Calculated properties

At the DFT-r2SCAN level, a Zn atom (with a share of the trapped electrons; neighbours O at 2.03, 2.03 and 2.04 Å; nearest metal Zn at 2.67 Å; 1.66 Å from the defect) at an O vacancy with one H 3.4 Å away (charge -1; as H on metal; the missing O was bonded to 1 Ga and 2 Zn; the metals nearest to the vacant site are Zn at 1.6 Å, Zn at 1.7 Å, Zn at 2.1 Å, Zn at 2.2 Å and Zn at 3.3 Å) in amorphous indium gallium zinc oxide with an atomic ratio of In:Ga:Zn = 1:1:4 (remark: a learned potential made the glass; it may ionize in a larger cell; metals trap two of the electrons, and in HSE06 such forms are almost never as stable as charge +1; includes a lasting rearrangement of the glass) shows a gain ΔN_s in sphere-integrated s-state occupation, referenced to the same atom in the defect-free system of 0.05.
According to HSE06 (partly with r2SCAN force constants) + T-matrix and Boltzmann transport, a molybdenum-on-gallium substitution in beta-Ga2O3 (tetrahedral Ga site, charge +1, 2 unpaired electrons, no free-carrier scattering, 1e20 defects/cm³, axes b < c < a) (remark: the same calculation in r2SCAN missed its lab check on dopants that give free carriers; the defect's scattering is probably a little low; leaves out scattering by the defect's spin or reorientation) has a κ_L along a at 300 K of 8.84 W m⁻¹ K⁻¹, a κ_ph (∥ b, T = 300 K) of 14.1 W m⁻¹ K⁻¹ and a lattice thermal conductivity κ_L along c* at 300 K of 12.4 W m⁻¹ K⁻¹.
According to LAK with a full core hole on r2SCAN geometries, an O atom (neighbours Ga at 1.81 Å (which has 5 O), Ga at 1.84 Å (4 O), Ga at 2.31 Å (6 O)) in amorphous In-Ga oxide (In:Ga = 1:5) (defect-free, quenched sample 2, 1 eV broadening, energy scale calibrated to ZnO's measured peak) (remark: such values missed their lab check; a learned potential made the glass) has an O K-edge absorption threshold (taken at a cross-section of 0.25 Mb) of 531.64 eV, a centroid energy of the O K-edge absorption spectrum between 528 and 548 eV of 538.61 eV, an energy position of peak 1 of 2 in the O K-edge X-ray absorption near-edge structure of 536.1 eV and an O K-edge XAS peak position (peak 2 of 2) of 537.6 eV.
According to DFT-r2SCAN, Zn on Ga's site next to a vacancy of As in zinc-blende GaAs (F-43m) (net spin 1 μB at charge -1 and 0 μB at charge -2) (remark: one charge is never the lowest (negative U); this method missed its lab check) has a charge-state transition level (2-/-) referenced to the VBM of 0.85 eV and a charge-state transition level (2-/-) under the CBM of 0.11 eV.
At the DFT-HSE06 level, a native nitrogen interstitial paired with a native nitrogen interstitial in AlN (charge -1, spin 1/2, about C1 symmetry, nucleus: Al with 5 N at 1.93 to 2.04 Å, 2.04 Å from the atom with the most spin) (remark: the isotropic part lacks core polarization) shows an isotropic ²⁷Al HFCC of -8.13 MHz and a b(²⁷Al) = (A_∥ − A_iso)/2 of 3.80 MHz.
At the HSE06 on r2SCAN geometries level, an O atom (bonded to 1 In and 2 Zn; to 2 In and 2 Zn without the defect; 3.22 Å from the defect) at interstitial H (charge -1; as a hydroxyl; nearest metals Zn at 2.4 Å, Zn at 2.5 Å, In at 2.7 Å, In at 2.8 Å and In at 3.0 Å) in amorphous In-Zn oxide (In:Zn = 2:1) (remark: such values missed their lab check; a learned potential made the glass; metals trap two of the electrons, and in HSE06 such forms are almost never as stable as charge +1; includes a lasting rearrangement of the glass; the sign means little, as η is near 1) shows a ¹⁷O quadrupole coupling constant (C_Q) of 1.83 MHz.
At the PBEsol on HSE06 geometries level, Mg on Zr's site next to interstitial H in monoclinic ZrO2 (P21/c) (charge 0, spin 1/2, about C1 symmetry, nucleus: Mg with 6 O at 2.05 to 2.35 Å and 1 H at 2.12 Å, part of the defect, 2.56 Å from the atom with the most spin) (remark: this charge is never the stable one) shows a ²⁵Mg NQCC of -4.45 MHz and a spin density integrated over the atom's Voronoi cell of 0.002 electrons.
At the G0W0@ωB97X-D3(BJ)//ωB97X-D3(BJ) level, gaseous TiF(NH2) (name: amidofluorotitanium) (remark: not checked against measurements) shows a binding energy of the occupied level numbered 1 from the HOMO, degenerate sets counted once of 7.1 eV, a binding energy of the occupied level numbered 2 from the HOMO, degenerate sets counted once of 8.4 eV, a binding energy of the occupied level numbered 3 from the HOMO, degenerate sets counted once of 9.8 eV, a binding energy of the occupied level numbered 4 from the HOMO, degenerate sets counted once of 12.8 eV, a binding energy of the occupied level numbered 5 from the HOMO, degenerate sets counted once of 13.9 eV and a binding energy of the occupied level numbered 6 from the HOMO, degenerate sets counted once of 14.4 eV.
At the DFT-r2SCAN level, a germanium-on-yttrium substitution paired with a vacancy on the oxygen sublattice in cubic Y2O3 (Ia-3) (charge +1, on the Y site with 6 O at 2.25 to 2.33 Å, atom: Y with 5 O at 2.19 to 2.28 Å, 2.4 Å from the defect) shows an Y Bader charge q (ground state) of 2.14 e and a defect-induced change in the Bader charge on yttrium of -0.06 e.
At the RPBE ΔSCF on r2SCAN+rVV10 geometries level, a C atom (bonded to N and 3 C; C-N 1.49 Å, C-C 1.53 Å) of intact adsorbed SiH2(NHtBu)2 on clean NiSi(010) surface (indexed in Pnma with b as the shortest axis) (coverage 0.44 per nm²) (remark: its lab check passed, but had no case like this; the thin slab distorts; the surface is metastable, as it has a lower form) shows a C 1s binding energy (referenced to the Fermi level, calibrated to one measured line) of 286.51 eV.
According to RPBE, a 3-atom Mn cluster on Ru(0001), with a full layer of H in fcc hollows (lowest form found, unreacted with the surface) (remark: the same calculation in r2SCAN+rVV10 missed its lab check; rests on an intact structure that is metastable against reacting with the surface) has a −E_form per atom of the adsorbed cluster, relative to isolated adatoms (positive = stable) of 0.33 eV, an E_detach (one atom to an isolated adatom) of 0.70 eV and an average binding energy per atom of the supported cluster, free-atom reference (positive = bound) of 2.37 eV.
According to DFT-r2SCAN, vacancy-mediated beryllium diffusion in cubic NiSi2 (Fm-3m) (on Si's site, paired with a vacancy of Si) (remark: not checked against measurements; an upper bound; activation energies built on it missed their lab check) has a migration barrier in all three dimensions of 1.55 eV and a highest saddle-point energy for solute jumps, relative to the most stable solute–vacancy pair of 1.38 eV.
According to RPA@PBEsol//r2SCAN+rVV10, Mg_6 on one layer of hexagonal BN (h-BN) (unreacted with the surface) (remark: a larger cell may hold a lower, longer shape; not checked against measurements; its convergence wasn't tested) has an energy of the heaped or upright form relative to the flat-lying form of -0.34 eV.
According to r2SCAN molecular dynamics, the recoil ejection of AlBr2 from the surface of initially bare Al(111), then modified (added Br: 10.9 per nm²) (kick along the outward normal to the group AlBr2 as a whole, which has 2 Al-Br bonds to the surface and whose Al lies 2.06 Å below the highest atom, 0.83 nm² cell at 0 K, one trajectory after a recoil of 1.834 eV, the departing fragment being the kicked atoms with any ligands that hung on them, less any that have broken away) (remark: may be off, as the trajectory didn't conserve energy well) has a kinetic energy associated with the fragment's normal velocity at 1441.51 fs of 0.14 eV and a kinetic energy associated with the fragment's normal velocity at 1558.38 fs of 0.16 eV.
At the DFT-r2SCAN level, a sodium-on-tin substitution in alpha-SnO (P4/nmm) (charge -1) shows an average net Bader charge of 4 oxygen atoms at a distance of 2.3 Å from the defect centre of -1.33 e, an average net Bader charge of 4 tin atoms at a distance of 3.4 Å from the defect centre of 1.32 e, an average net Bader charge of 4 tin atoms at a distance of 3.8 Å from the defect centre of 1.31 e and an average net Bader charge of 3 tin atoms at a distance of 3.9 Å from the defect centre of 1.30 e.
At the PBE0-D3(BJ)//ωB97X-D3(BJ) level, the ligand-exchange pathway from Ti(CH3)Cl3 + Zn(C2H5)2 to Ti(C2H5)Cl3 + Zn(C2H5)(CH3) in the gas phase (remark: not checked against measurements; a lower saddle may exist) shows an activation enthalpy ΔH‡ at 298 K for the singlet pathway from isolated reactants of 15.5 kJ/mol.
At the r2SCAN with HSE06 band edges level, a cobalt-on-aluminum substitution in YAG (Y3Al5O12) (on the 16a site with 6 O neighbours at a mean 1.92 Å) (remark: a further charge may be stable; this method missed its lab check) shows a most positive stable charge of 1 e.
According to rev-vdW-DF2, N out-diffusion at the Si/Ti-terminated TiSi(210) surface (axes b < c < a, the most weakly bound atom of an adsorbed layer of 5.1 N atoms/nm² (5 per cell), with the others left on the surface, from its most stable site up to 2.15 Å deep to that on the surface) (remark: not checked against measurements) has an overall electronic energy barrier (w/o ZPVE) of 0.85 eV, a ZPE correction to the activation energy of -0.02 eV and an attempt frequency ν_0 (T = 300 °C) of 6.8e+12 s⁻¹.
According to HSE06 on r2SCAN+rVV10 geometries, polar orthorhombic (Pca21) HfO2 with Ca on 6.25% of the cation sites and compensating vacancies on 3.12% of the O sites ((001) film at -2% biaxial strain, one quasi-random Hf30Ca2O62 cell, lowest unconstrained path found for polarization reversal in 32 formula units) (remark: not checked against measurements; the path passes a structure below both polar states) has a switching barrier E_b of 29.0 meV per formula unit.
According to DFT-HSE06, Ga on Ge's site next to a vacancy of O in rutile GeO2 (P42/mnm) (in its lowest form at each charge) (remark: not checked against measurements) has a ΔE_f (q = -1, E_F = E_VBM) at a hydrostatic volume change ΔV/V_0 = -1.5% of 89 meV, a ΔE_f (q = -1, E_F = E_VBM) at a hydrostatic volume change ΔV/V_0 = +1.5% of -102 meV, a formation energy at -2% (001) biaxial strain relative to the unstrained crystal, charge state -1, Fermi level at the valence band maximum of 267 meV, a formation energy at +2% (001) biaxial strain relative to the unstrained crystal, charge state -1, Fermi level at the valence band maximum of -315 meV, a strain-induced shift in formation energy for charge state q = -1 with E_F at the valence band maximum, uniaxial stress along [100], ε = -1% of 45 meV and a strain-induced shift in formation energy for charge state q = -1 with E_F at the valence band maximum, uniaxial stress along [100], ε = +1% of -37 meV.
According to DFT-r2SCAN, V_As near the HfO2/GaAs(110) interface (7.1 Å into the GaAs from interface 1, the upper (110) face of GaAs against HfO2, at a site bonded to 4 Ga, Fermi level at the VBM of GaAs, against grey As) (remark: one site in one model; not checked against measurements) has a defect formation energy in charge state +3 of 3.84 eV, a defect formation energy in charge state +2 of 3.67 eV, a defect formation energy in charge state +1 of 3.17 eV, a defect formation energy in charge state 0 of 3.64 eV and a defect formation energy in charge state -1 of 4.01 eV.
At the r2SCAN+rVV10 level, WF6 adsorbed on bare InAs(110) (coverage 0.64 per nm², intact) shows a minimum W-As distance between adsorbate W and surface As of 2.82 angstrom and a largest adsorption-induced change in W-F bond length of 0.094 angstrom.
According to harmonic transition-state theory on rev-vdW-DF2, the reaction Rh(acac)(cod)* → Rh(cod)* + acac* on Rh(111) precovered with 23.5 B per nm² (1.57 nm² cell, acac: acetylacetonate, cod: 1,5-cyclooctadiene) (remark: this method missed its lab check on clean surfaces' barriers; the layer has a lower arrangement that the search missed; the barrier may be far too high, as the path may not begin at the reactant's lowest pose; the saddle has no imaginary mode on a rigid slab; the surface itself rearranges; the search may have missed a lower arrangement of the layer; DFT didn't follow the whole path; the saddle is mainly another motion than the bond's breaking; may be too fast, as any rise to the separated fragments isn't counted) has a log10 of the reaction probability per incident gas molecule at 300 °C of 0.0.
At the RPBE level, diffusion of the interstitial O along the Σ7 (321)[-111] symmetric tilt grain boundary in CsCl-type NiAl (remark: not checked against measurements; some host atoms leave their sites in the lowest form) shows a segregation energy relative to the same defect in bulk NiAl (negative = favourable) of -1.34 eV.